Crystal, Space group, Case, Method, Independent-particle refractive index in the long-wavelength limit, Independent-particle birefringence Δn in the long-wavelength limit, experimental value
Na4CaCd3Zr2O10, P-1, "gap: HSE06, wavelength: 589, thickness: 500", "r2SCAN with independent particles and HSE06's gap, at long wavelengths", 1.92, 0.070, -
Cs2AuI, Fm-3m, "gap: G0W0, wavelength: 589, thickness: 500", "r2SCAN with independent particles and G0W0's gap, at long wavelengths", 1.89, 0.000, -
BaRuF5, P212121, "gap: HSE06, wavelength: 589, thickness: 500", "r2SCAN with independent particles and HSE06's gap, at long wavelengths", 1.71, 0.063, -
Mg4Nb2O9, P-3c1, "gap: HSE06, wavelength: 589, thickness: 500", "r2SCAN with independent particles and HSE06's gap, at long wavelengths", 1.96, 0.067, -
Zn7Be5Si6O24, P1, "gap: HSE06, wavelength: 266, thickness: 500", "r2SCAN with independent particles and HSE06's gap, at long wavelengths", 1.66, 0.017, -
HfO2, P42/nmc, "gap: HSE06, wavelength: 589, thickness: 500", "r2SCAN with independent particles and HSE06's gap, at long wavelengths", 2.10, 0.087, HfO2 (phase not stated): refractive index 1.95 (infrared)
Ba3P2F4, C222, "gap: HSE06, wavelength: 589, thickness: 500", "r2SCAN with independent particles and HSE06's gap, at long wavelengths", 2.12, 0.420, -
Cs4Sb2IBrCl10, P4/mmm, "gap: HSE06, wavelength: 1064, thickness: 500", "r2SCAN with independent particles and HSE06's gap, at long wavelengths", 2.08, 0.240, -
CsK4GeO3(NH)(NH2), P1, "gap: HSE06, wavelength: 589, thickness: 500", "r2SCAN with independent particles and HSE06's gap, at long wavelengths", 1.69, 0.026, -
Nb9O21(AsO4), I-4, "gap: HSE06, wavelength: 589, thickness: 500", "r2SCAN with independent particles and HSE06's gap, at long wavelengths", 2.17, 0.022, -
Ba2GeTe2Se2, P21/m, "gap: G0W0, wavelength: 480, thickness: 500", "r2SCAN with independent particles and G0W0's gap, at long wavelengths", 2.45, 0.163, -
BaY2Te4, Pnma, "gap: HSE06, wavelength: 589, thickness: 500", "r2SCAN with independent particles and HSE06's gap, at long wavelengths", 2.71, 0.058, -
C26H22O2N6S16, P-1, "gap: HSE06, wavelength: 589, thickness: 500", "r2SCAN with independent particles and HSE06's gap, at long wavelengths", 1.95, 0.508, -
Rb3PdO2, P41212, "gap: HSE06, wavelength: 589, thickness: 500", "r2SCAN with independent particles and HSE06's gap, at long wavelengths", 1.90, 0.139, -
FeO (iron(II) oxide), Immm, "gap: HSE06, wavelength: 589, thickness: 500", "r2SCAN+U with independent particles and HSE06's gap, at long wavelengths", 2.18, 0.047, "FeO (cubic, Fm-3m): refractive index 2.32 (at 589 nm, 298 K)"
orthorhombic lanthanum vanadite, -, "gap: own, wavelength: 589, thickness: 500", "r2SCAN+U with independent particles and r2SCAN+U's gap, at long wavelengths", 2.54, 0.358, -